Computed values

compound & space group & case & functional & remark & result \\
\hline
the reaction NH3* → NH2* + H* on Mo(110) precovered with 3.6 PF3 per nm² & - & 1.12 nm² cell & harmonic transition-state theory on r2SCAN+rVV10//rev-vdW-DF2 & the same calculation in rev-vdW-DF2 missed its lab check on clean surfaces' barriers & log₁₀ of the forward rate constant k$_{f}$ (s⁻¹) at 200 °C 4.5; log₁₀ of the forward rate constant k$_{f}$ (s⁻¹) at 300 °C 5.9; log₁₀ of the forward rate constant k$_{f}$ (s⁻¹) at 400 °C 6.9; log10 of the reverse rate constant in s⁻¹ at 300 °C, per site at unit coverages -0.1 \\
bare Ru(0001) & - & band of the rock of CH3 bonded to N (mixed with the antisymmetric N-C stretch of CH3 bonded to N; the 3rd highest in wavenumber of 3 such; 6 modes per cell) at the reacting site after the step Ti(NMe2)4 → Ti(NMe2)3* + NMe2*, 1.0 nm² cell & rev-vdW-DF2 & not checked against measurements; the product may have lower forms & surface-normal component of the infrared intensity per cell 0.8 km/mol \\
diamond cubic Si & Fd-3m & Au on Si's site next to interstitial Cr, net spin 3 μB at charge 0 and 4 μB at charge -1 & HISS & - & mass-weighted atomic displacement between the relaxed 0 and -1 charge states 1.84 amu^½ Å; maximum atomic displacement between charge states 0 and -1 0.09 angstrom \\
SiHI$_{2}$ on Ni-terminated δ-Ni$_{2}$Si(100) (b < a < c setting) with 5.7 I nm⁻² preadsorbed & - & periodic surface cell of 1.05 square nanometres & r2SCAN+rVV10//rev-vdW-DF2 & the same calculation in rev-vdW-DF2 missed its lab check on clean surfaces & energy of formation from HI(g), SiH$_{4}$(g) and H$_{2}$(g) -2.62 eV \\
bare W(110) surface & - & band of the W-O stretch of O bonded to Mo and three W (mixed with the antisymmetric W-O stretch of O bonded to Mo and three W; antisymmetric Mo-O stretch of O bonded to Mo and three W; the 3rd highest in wavenumber of 3 such; one mode per cell) at the reacting site after the step MoO2Cl* → MoO2* + Cl* (earlier: MoO2Cl2 dissociates at its bond to Cl), slab model with a cell area of 1.1 nm² & GGA-PBEsol & such values missed their lab check in r2SCAN+rVV10; other bonds also changed, which the equation doesn't show; the product may have lower forms & band position (harmonic approximation) 318 cm^-1 \\
aqueous conversion of [Cu(C5H8NO2)(H2O)4]⁺ (octahedral, doublet, ligand bound by 1 amine N and 1 carboxyl O) to [Cu(C5H8NO2)(H2O)2]⁺ (square planar, doublet, ligand bound by 1 amine N and 1 carboxyl O) & - & balanced by liquid water; ligand, in any protonation state: L-prolinate & ωB97M-V/SMD//B3LYP-D4 with no outer waters & not checked against measurements & standard Gibbs free energy change at 25 °C 6.2 kJ mol⁻¹ \\
monoclinic ZrO$_{2}$ & P2$_{1}$/c, no. 14 & Cr$_{\mathrm{Zr}}$, charge -1, spin 3/2, about C1 symmetry, nucleus: O with 1 Cr at 1.93 Å and 2 Zr at 2.02 to 2.14 Å, 1.93 Å from the atom with the most spin & DD-PBE0 on HSE06 geometries & - & ¹⁷O isotropic hyperfine coupling constant 3.14 MHz; anisotropic ¹⁷O hyperfine coupling constant b (A∥ = a + 2b) 1.74 MHz; ¹⁷O C$_{Q}$ -2.00 MHz; spin density integrated over the atom's Voronoi cell 0.026 electrons \\
β-ZrF4(100) & - & reaction Zr* + 4 F* + 4 Htfac(g) → Zr vacancy + Zr(tfac)4(g) + 4 HF(g) (tfac = trifluoroacetylacetonate) at a top Zr atom (originally bonded to 6 F), 1.54 nm² cell & ωB97M-V//r2SCAN+rVV10 & r2SCAN+rVV10 missed its lab check on which materials etch & overall ΔE per removed atom 2.87 eV \\
amorphous indium gallium zinc oxide with an atomic ratio of In:Ga:Zn = 10:1:1 & - & O atom (bonded to 3 In; 2.90 Å from the defect) at an O vacancy holding one H (charge -1; as H on metal; the missing O was bonded to 4 In; nearest metals In at 2.0 Å, In at 2.4 Å, Zn at 2.6 Å, In at 2.8 Å and In at 2.8 Å) & r²SCAN & such values missed their lab check; a learned potential made the glass; it may ionize in a larger cell; metals trap two of the electrons, and in HSE06 such forms are almost never as stable as charge +1; includes a lasting rearrangement of the glass & oxygen-17 quadrupolar coupling C_Q 4.80 MHz; electric field gradient asymmetry parameter 0.05 \\
gaseous SbFBr & - & name: bromofluoroantimony & binary-encounter-Bethe (BEB) theory on G0W0 levels//ωB97X-D3(BJ) & not checked against measurements & total electron ionization cross section at 70 eV 9.60 Å²; total electron ionization cross section at 100 eV 9.14 Å²; total electron ionization cross section at 200 eV 7.08 Å²; total electron ionization cross section at 500 eV 4.10 Å²; total electron ionization cross section at 1000 eV 2.47 Å² \\
β-Si$_{3}$N$_{4}$(0001) with mixed NH$_{2}$ (6.0 per nm²) and NH (6.0 per nm²) termination & - & reaction N-H* + Mn(EtCp)2 → N-Mn(EtCp)* + EtCpH (first ligand exchange), 1.50 nm² simulation cell & r2SCAN+rVV10 & this method missed its lab check on barriers; a higher saddle may lie on the way; a spin crossing wasn't calculated; the gas's spin state is unsure & apparent barrier referenced to separated reactants 0.32 eV \\
4H-SiC & - & Cl$_{\mathrm{C}}$-Si$_{\mathrm{C}}$ pair, 4H polytype, charge +2, spin 1/2, on the hexagonal site of C and the quasi-cubic site of C, about Cs symmetry, nucleus: Cl with 4 Si at 2.23 to 2.54 Å, part of the defect, 2.54 Å from the atom with the most spin & PBEsol on HSE06 geometries & - & ³⁵Cl NQCC 8.64 MHz; spin density integrated over the atom's Voronoi cell 0.020 electrons \\
nickel silicide (NiSi$_{2}$) & Fm-3m, no. 225 & Au$_{\mathrm{Si}}$, chemical potentials bounded by the elemental phases or spontaneous vacancy formation, competing compounds not considered & r²SCAN & not checked against measurements & heat of solution of bulk gold at the Ni-rich limit -0.22 eV; heat of solution of bulk gold at the Si-rich limit -0.05 eV \\
amorphous indium gallium zinc oxide with an atomic ratio of In:Ga:Zn = 1:2:1 & - & O atom (bonded to 1 In, 1 Ga and 1 Zn; 3.07 Å from the defect) at an O vacancy (charge 0; the missing O was bonded to 2 Ga and 1 Zn; nearest metals Zn at 1.6 Å, Ga at 1.7 Å, Ga at 2.3 Å, Ga at 2.8 Å and Zn at 3.7 Å) & LAK on r2SCAN geometries & such values missed their lab check; a learned potential made the glass & oxygen-17 quadrupolar coupling C_Q 3.38 MHz \\
reaction SiH$_{3}$CH$_{3}$* → SiH$_{2}$CH$_{3}$* + H* on Ru/Si-terminated CsCl-type RuSi(110) precovered with 13.4 O per nm² & - & periodic surface cell of 0.97 square nanometres & RPBE//rev-vdW-DF2 & the surface itself rearranges; the layer rearranges into a lower form than its reference; it may split as it lands; the layer has a lower arrangement that the search missed; counts from the reactant's rearranged layer; the top may be too high, as its layer is in a higher form than the reactant's; may include a further rebuilding of the surface; the barrier may be too low, as DFT didn't follow the whole path; the reactant is unbound in this method, so this means little & activation energy (E$_{a}$) relative to the adsorbed reactant state 1.95 eV \\
clean rutile TiO$_{2}$(110) surface & - & Al atom (in C2H6Al; bonded to 2 C, and to 2 O of the surface) of the adsorbed product of the step AlMe3 → AlMe2* + Me*, coverage 0.87 × 10¹⁴ cm⁻² & r2SCAN on r2SCAN+rVV10 geometries & the product may have lower forms & Q$_{Bader}$ of Al (ground state) 2.36 e; Bader charge on Al in the core-hole state, including the charge of the hole 2.57 e; Bader electrons gained by the adsorbate upon core-hole creation (overestimates the charge transfer) 0.27 \\